Task: estimate the rev-vdW-DF2 result for (CH₃)₃CNH₂(ads) on CO-precovered Ru(0001) with a CO areal density of 7.9 × 10^14 cm⁻² (1.02 nm² surface supercell).
Answer: closest N(ads)–Ru(surf) contact 2.22 Å, length of the longest C-C bond within the adsorbed species 1.54 Å and adsorbate C–N bond length 1.50 Å